1. ScGaAl2N4 (Cmmm, no. 65): DFT (PBEsol) volume 9.4 Å³ per atom
2. Cd2Mg3S2Te3 (R3m, no. 160): DFT (PBEsol) theoretical energy gap 0.63 eV
3. WAlO4 (Cmmm, no. 65), -4.5% uniaxial strain along [001]: hybrid DFT (HSE06) theoretical energy gap 0.00 eV
4. TiV3C4 (Pmm2, no. 25): PET-MAD-S 1.6 (machine-learned potential) K_0 193 GPa
5. Mg2ScAl3O8 (R-3m): PET-MAD-S 1.6 (machine-learned potential) aggregate shear-wave velocity V_S 5.206 km/s, Θ_D (elastic) 799.3 K
6. Cs2SnH6 (P-3m1): MACE-MPA-0 (machine-learned potential) formation enthalpy -0.05 eV atom⁻¹
7. PbSi4C (Imm2, no. 44): optB88-vdW volume 20.2 Å³ per atom
8. HfRuCoSi (F-43m, no. 216): DFT (PBEsol) elastic constant C12 186.9 GPa, elastic constant C44 73.66 GPa, max. atomic spin moment m_s 0.810 Bohr magnetons, ħω_p (directional average) 2.884 eV, ⟨ρλ⟩ (orientational average) 22.29 10⁻¹⁶ Ω m², ν_VRH 0.366
9. ScAlB4 (P6/mmm, no. 191), 1 + 1 superlattice: DFT (PBEsol) formation enthalpy -0.49 eV atom⁻¹
10. Ca2AuPd (P4/mmm, no. 123): r2SCAN+SOC volume 22.4 Å³ per atom
11. RbAlPH (P63mc), -1.5% biaxial strain in the (0001) plane: hybrid DFT (HSE06) volume 21.3 Å³ per atom
12. Nb6PtAl (Pm-3, no. 200): hybrid DFT (HSE06) formation enthalpy -0.38 eV atom⁻¹
13. GaNbF6 (Fm-3m, no. 225): DFT (r2SCAN) theoretical smallest direct gap 3.362 eV
14. ScAg3As2O8 (C2/m, no. 12): DFT (PBEsol) volume 13.1 Å³ per atom
15. Cd3Hg2S5 (R3m, no. 160), -3% uniaxial strain along [0001]: hybrid DFT (HSE06) (remark: without LO-TO splitting) highest phonon wavenumber at q = 0 (without LO–TO splitting) 299 1/cm
16. InGeS3 (C2/m, no. 12), -3% biaxial strain in the (001) plane: HISS theoretical smallest direct gap 2.702 eV
17. BaSr3Ni4Si4 (I4mm, no. 107): PBEsol+DMFT maximum dynamically screened moment of a d shell in the paramagnetic state 0.023 Bohr magnetons, maximum instantaneous local moment of a d shell 0.946 Bohr magnetons, mass enhancement factor 1.077
18. Zr2Ag3 (P4/nmm, no. 129), +2% biaxial strain in the (100) plane: DFT (PBEsol) lowest optical phonon frequency at Γ (imaginary shown as negative) 54.73 1/cm
19. HfZrSi2O8 (I-4, no. 82): hybrid DFT (HSE06) theoretical energy gap 6.10 eV
20. Ga2TeSe (R3m, no. 160), -1.5% biaxial strain in the (0001) plane: rev-vdW-DF2 volume 27.2 Å³ per atom
21. TiIrRhIn (I-4m2), +1% biaxial strain in the (001) plane, other dimensions held: SCAN electronic density of states near the Fermi level (within about 0.2 eV) 0.284 states/eV per atom, ⟨v_F⟩ 6.461 10⁵ m/s
22. Ba2TeI2 (R-3m, no. 166): AK13 theoretical energy gap 4.19 eV
23. Lu2PdAg (P4/mmm, no. 123), +0.5% uniaxial strain along [110]: MACE-MPA-0 (machine-learned potential) (remark: without LO-TO splitting) highest phonon wavenumber at q = 0 (without LO–TO splitting) 92 1/cm
24. Ni2Sn (P4/nmm, no. 129): MACE-MPA-0 (machine-learned potential) (remark: without LO-TO splitting) highest phonon wavenumber at q = 0 (without LO–TO splitting) 202 1/cm
25. CaNi4O8 (R-3m): hybrid DFT (HSE06) theoretical energy gap 1.47 eV
26. CaPtAl2 (R3m, no. 160): DFT (r2SCAN) volume 21.4 Å³ per atom
27. TiNiPtAl (F-43m, no. 216): hybrid DFT (HSE06) electronic density of states near the Fermi level (within about 0.2 eV) 0.562 states/eV per atom, ⟨v_F⟩ 4.086 10⁵ m/s
28. BaSr5S2Se4 (Cm): MACE-MPA-0+D3(BJ) (machine-learned potential) volume 30.0 Å³ per atom
29. K2PtTe2 (Cmc21, no. 36): SevenNet-0 (machine-learned potential) volume 34.9 Å³ per atom
30. LiInSSe (I212121), +1.5% uniaxial strain along [100]: hybrid DFT (HSE06) theoretical energy gap 2.90 eV
31. ScTiMn4 (F-43m), -1% biaxial strain in the (111) plane: DFT (PBEsol) electronic density of states near the Fermi level (within about 0.2 eV) 1.237 states/eV per atom, spin polarization ratio near the Fermi energy 30.82 %, max. atomic spin moment m_s 0.697 Bohr magnetons, E_strained − E_unstrained 1.724 meV atom⁻¹, average in-plane stress (σ_xx + σ_yy)/2 (tensile > 0) -2.419 GPa
32. GaBP2 (P3m1, no. 156): DFT (PBEsol) (remark: without LO-TO splitting) highest phonon wavenumber at q = 0 (without LO–TO splitting) 727 1/cm